Within harmonic transition-state theory on RPBE//rev-vdW-DF2, the reaction Ni(CH2CHCH2)(Cp)* → Ni(CH2CHCH)(Cp)* + H* on Ni/Si-terminated NiSi(111) is found to have a log10(kf/s⁻¹) at 200 °C of -0.7, a log10(kf/s⁻¹) at 300 °C of 1.7, a log10(kf/s⁻¹) at 400 °C of 3.4, a log10(k_rev/s⁻¹) at 300 °C, per site at unit coverages of -9.0 and a log10 of the reaction probability per gas-surface collision at 300 °C of -12.3.

Within harmonic transition-state theory on optB88-vdW//rev-vdW-DF2, TaHBr4_ads → TaBr4_ads + H_ads on aluminum-terminated Al3Ta(110) (remark: the same calculation in rev-vdW-DF2 missed its lab check on barriers) is found to have a log10(kf/s⁻¹) at 200 °C of 7.5, a log10(kf/s⁻¹) at 300 °C of 8.5, a log10(kf/s⁻¹) at 400 °C of 9.1 and a log10(k_rev/s⁻¹) at 300 °C, per site at unit coverages of 8.4.

Within harmonic transition-state theory on RPBE//rev-vdW-DF2, the reaction MoOCl4* + Si(CH3)3* → MoOCl3* + SiCl(CH3)3* on Mo(110) (remark: the barrier may be far too high, as the path may not begin at the reactant's lowest pose; only an estimate, as no saddle converged) is found to have a log10 of the forward rate constant in site⁻¹ s⁻¹ at 200 °C and unit coverages of -6.6, a log10 of the forward rate constant in site⁻¹ s⁻¹ at 300 °C and unit coverages of -2.9, a log10 of the forward rate constant in site⁻¹ s⁻¹ at 400 °C and unit coverages of -0.4 and a log10(k_rev/s⁻¹) at 300 °C, per site at unit coverages of -2.7.

the reaction Co(Me-amd)2* + H* → Co(Me-amd)* + HMe-amd* on Si-terminated CoSi2(111) (HMe-amd: N,N'-dimethylacetamidine, Me-amd: N,N'-dimethylacetamidinate) was studied in harmonic transition-state theory on RPBE//rev-vdW-DF2, where its log10 of the forward rate constant in site⁻¹ s⁻¹ at 200 °C and unit coverages equals 5.5, its log10 of the forward rate constant in site⁻¹ s⁻¹ at 300 °C and unit coverages equals 6.9, its log10 of the forward rate constant in site⁻¹ s⁻¹ at 400 °C and unit coverages equals 7.9 and its log10(k_rev/s⁻¹) at 300 °C, per site at unit coverages equals -4.7.